When rhombohedral CoNi3Si8 (R-3m) ((0001) in-plane biaxial strain of +1%, no out-of-plane cell relaxation) is calculated with GFN1-xTB (tight binding), the energy relative to the unstrained cell is 2.244 meV/atom and the mean in-plane stress, positive in tension is 2.346 GPa.

We ran DFT (PBEsol) on rhombohedral barium titanate (-1.6% strain applied along the [0001] axis) and found that its energy relative to the unstrained cell is 2.736 meV/atom and its uniaxial stress, positive in tension is -4.077 GPa.

When orthorhombic ordered Si0.5Ge0.5 (Ama2) (-1.6% strain applied along the [100] axis) is calculated with DFT (r2SCAN), the energy relative to the unstrained cell is 2.859 meV/atom and the uniaxial stress, positive in tension is -2.613 GPa.

When TiWO5 (Amm2) (+0.75% biaxial strain in the (100) plane) is calculated with MACE-MPA-0 (machine-learned potential), the energy relative to the unstrained cell is 1.964 meV/atom and the mean in-plane stress, positive in tension is 3.038 GPa.

We ran Tersoff (force field) on α-cristobalite SiO2 (P41212) (+3% biaxial strain in the (110) plane) and found that its energy relative to the unstrained cell is 6.099 meV/atom and its mean in-plane stress, positive in tension is 2.153 GPa.

When rhombohedral ordered Hg0.5Zn0.5Se0.5Te0.5 (R3m) ((10-10)-plane biaxial strain: -3%) is calculated with SevenNet-l3i5 (machine-learned potential), the energy relative to the unstrained cell is 10.10 meV/atom and the mean in-plane stress, positive in tension is -1.774 GPa.

When tetragonal SrSbP (P4/nmm) ((001)-plane biaxial strain: +1.6%) is calculated with LAK, the energy relative to the unstrained cell is 5.081 meV/atom and the mean in-plane stress, positive in tension is 1.716 GPa.

We ran DFT (PBE) on tetragonal Zr4CAs4 (I4/mmm) ((001)-plane biaxial strain: -3.6%) and found that its energy relative to the unstrained cell is 28.12 meV/atom and its mean in-plane stress, positive in tension is -4.983 GPa.